Calculated properties

* zinc-blende GaAs in F-43m, O on As's site next to a vacancy of Ga, charge 0, spin 1, about Cs symmetry, nucleus: As with 4 Ga at 2.45 to 2.48 Å, 4.13 Å from the atom with the most spin, mean of 2 alike: HSE arsenic-75 quadrupolar coupling constant CQ 15.7 MHz, quadrupole asymmetry parameter 0.44, atomic spin population (Voronoi partitioning) 0.038 electrons, integrated s spin density inside the atomic PAW sphere 0.002 electrons, integrated p spin density inside the atomic PAW sphere 0.021 electrons